crystal & space group & system & method & result \\
\hline
aluminum arsenide & - & copper-on-aluminum substitution, q = -2 & DFT-r2SCAN & Cu-As bond length (4 nearest As atoms) 2.39 Å; Cu–As stretching force constant for the 4 nearest As neighbors 3.8 eV/Å² \\
zinc-blende InAs & F-43m & interstitial Cu, charge +1 & DFT-r2SCAN & Cu-As bond length (3 nearest As atoms) 2.49 Å; Cu-In bond length (3 nearest In atoms) 2.78 Å \\